First-principles data

When a C substitutional on O in monoclinic HfO2 (O sublattice position coordinated by 3 Hf atoms, mean separation 2.08 Å, total spin magnetization 1 μB (charge state +1), 0 μB (charge state 0), metastable state of the 0 defect) is calculated with DD-r2SCAN (remark: it has rearranged away from the named sites; one charge is never the lowest (negative U); the carrier changes its orbital on the way; the host also self-traps holes; from an extrapolated curve; such barriers missed their lab check, and real ones can be far lower), the classical capture barrier from the configuration-coordinate curves (hole capture at charge 0) is 1.73 eV. We ran PBE0-D3(BJ)//ωB97X-D3(BJ) on the dissociative attachment of a free electron to RuO(OH)2 (gas phase, products Ru(OH)2⁻ and O) (remark: not checked against measurements; a ground state's spin is unsure) and found that its thermochemical threshold energy at 0 K is 3.20 eV. When the aqueous cleavage of the Si-N bond of Si(NH2)3-NHSiH3 (a cluster model of silicon nitride) by H3PO4 (3 further explicit waters, etchant at 1 mol/L, associative path) is calculated with PBE0-D3(BJ)/SMD//B3LYP-D4 (remark: this method missed its lab check), the Gibbs energy of the third intermediate relative to the separated reactants (adduct, 25 °C) is -35.9 kJ/mol, the Gibbs energy of the fourth transition state relative to the separated reactants (2 H transfers, 25 °C) is -29.3 kJ/mol, the Gibbs energy of the fourth intermediate relative to the separated reactants (adduct, 25 °C) is -53.3 kJ/mol, the Gibbs energy of the fifth transition state relative to the separated reactants (Si-N breaks, 25 °C) is -31.0 kJ/mol and the Gibbs energy of the product complex relative to the separated reactants (25 °C) is -95.5 kJ/mol. When gaseous Mo(C2Me2)(CO)4⁺ (doublet, cation of: (2-butyne)tetracarbonylmolybdenum) is calculated with ωB97X-D3(BJ), the lowest Hirshfeld spin population on one carbonyl ligand is 0.03 and the highest Hirshfeld spin population on one carbonyl ligand is 0.15. When H2 adsorbed on a full inhibitor layer of bis(dimethylamino)dimethylsilane (bound by SiMe2(NMe2)2 + H* → SiC4H12N* + C2H7N; 2.0 per nm²) on a-TiO2 with a surface OH coverage of 4.1 per nm² (A = 1.46 nm², P = 10 Pa) is calculated with transition-state theory on optB88-vdW//r2SCAN+rVV10 (remark: r2SCAN+rVV10 missed its lab check on layers' densities and losses; one patch of a glass that a learned potential made), the log10 of the equilibrium fractional coverage by the intact molecule, ignoring reactions (250 °C) is -8.5. When an In atom (bonded to 6 O; 3.85 Å from the defect) at an O vacancy holding one H (charge -1; as H on metal; the missing O was bonded to 4 In; nearest metals Ga at 1.6 Å, In at 2.2 Å, In at 2.3 Å, In at 2.6 Å and In at 3.7 Å) in amorphous In-Ga mixed oxide with a molar In-to-Ga ratio of 3:1 is calculated with DFT (r2SCAN) (remark: such values missed their lab check, which had only other elements; a learned potential made the glass; it may ionize in a larger cell; metals trap two of the electrons, and in HSE06 such forms are almost never as stable as charge +1), the quadrupole coupling C_Q of ¹¹⁵In is -211 MHz and the field-gradient asymmetry η is 0.52. When single Ag adatom on a free-standing pristine 1T-ZrS2 monolayer (at the saddle point for penetration through the sheet) is calculated with r2SCAN+rVV10, the distance from the sheet's mid-plane is 0.02 Å, the Bader charge of Ag is 0.21 e, the Hirshfeld moment of Ag is 0.01 μB, the net spin moment is 1 μB, the shortest Ag-S distance is 2.41 Å and the shortest Ag-Zr distance is 2.64 Å. When bis(N,N'-diisopropylacetamidinato)nickel adsorbed on α-cristobalite SiO2(101) with 4.9 single silanols per nm² (coverage 0.61 per nm², intact) is calculated with HSE06-D3//r2SCAN+rVV10 (remark: the same calculation in r2SCAN+rVV10 missed its lab check), the adsorption energy (negative if bound) is -1.26 eV. When the aqueous cleavage of the Ge-O bond of GeH3-OH by H2O2 (keeping its O-O bond) (3 further explicit waters, etchant at 1 mol/L, associative path) is calculated with PBE0-D3(BJ)/SMD//B3LYP-D4 (remark: this method missed its lab check), the Gibbs energy of the reactant complex relative to the separated reactants (25 °C) is 17.3 kJ/mol, the Gibbs energy of the first transition state relative to the separated reactants (Ge-O forms and 4 H transfers, 25 °C) is 81.1 kJ/mol, the Gibbs energy of the intermediate relative to the separated reactants (adduct, 25 °C) is 30.8 kJ/mol and the Gibbs energy of the product complex relative to the separated reactants (25 °C) is 21.9 kJ/mol. We ran LAK on r2SCAN geometries on an O atom (bonded to 2 In, 1 Ga and 1 Zn; 3.17 Å from the defect) (the higher in coupling of 2 such) at an O vacancy (charge +2; the missing O was bonded to 2 Ga and 1 Zn; nearest metals Zn at 2.3 Å, Ga at 2.5 Å, Ga at 2.7 Å, In at 3.3 Å and Ga at 3.8 Å) in reduced-density amorphous InGaZnO4 (ρ = 5.24 g cm⁻³) (remark: such values missed their lab check; a learned potential made the glass; includes a lasting rearrangement of the glass) and found that its quadrupole coupling C_Q of ¹⁷O is 2.13 MHz. When the gas-phase dissociation Si(OH)(OMe)2⁺ → Si(OMe)2⁺ + OH is calculated with ωB97M-V//ωB97X-D3(BJ) (remark: not checked against measurements), the dissociation energy at 0 K is 5.65 eV. When Ir(111), with a quarter layer of O in fcc hollows (2×2), after adsorbing 7.9 Cl per nm² (periodic surface cell, 1.02 nm² in area) is calculated with r2SCAN+rVV10, the mean Bader charge (added Cl bonded to 3 Ir, in an hcp hollow) is -0.25 e and the mean Cl-Ir bond length (added Cl bonded to 3 Ir, in an hcp hollow) is 2.504 Å. We ran r2SCAN+rVV10+SOC on an adatom of Ni on free-standing monolayer 1T-HfSe2 (remark: such values missed their lab check) and found that its transition level above valence band (0/-1) is 0.87 eV, its transition level below conduction band (0/-1) is -0.08 eV, its transition level relative to the vacuum level (0/-1) is -4.85 eV, its transition level above valence band (-1/-2) is 1.22 eV, its transition level below conduction band (-1/-2) is -0.43 eV and its transition level relative to the vacuum level (-1/-2) is -4.50 eV. When an O vacancy holding one H (charge 0; as H on metal; the missing O was bonded to 3 Ga; nearest metals Ga at 1.5 Å, Ga at 1.8 Å, Ga at 2.1 Å, Ga at 3.2 Å and Ga at 3.7 Å) in amorphous Ga-Zn mixed oxide with a molar Ga-to-Zn ratio of 5:1 is calculated with LAK on r2SCAN geometries (remark: not checked against measurements; a learned potential made the glass; this form is never the stable one in HSE06), the standard deviation of the whole ESR pattern from In, Ga and H hyperfine splittings is 72.7 mT, the standard deviation of the whole ESR pattern from In, Ga and H hyperfine splittings (without the nucleus that adds most) is 30.4 mT and the participation ratio of the spin (as a share of a cell of about 170 atoms) is 0.044. We ran hybrid DFT (HSE06) on interstitial H in 2H-MoS2 (space group P63/mmc) (2H polytype, at the measured lattice, charge -1, Cs symmetry, local vibrational mode: the 3rd highest of 3, a bend or wag of H across its bond to S) and found that its harmonic wavenumber is 708 cm-1. We ran B2GP-PLYP-D3(BJ)//ωB97X-D3(BJ) on the gas-phase dissociative electron attachment e⁻ + SiMe(OSiH3) → Si(OSiH3) + CH3⁻ (remark: not checked against measurements) and found that its thermochemical threshold energy at 0 K is 3.12 eV.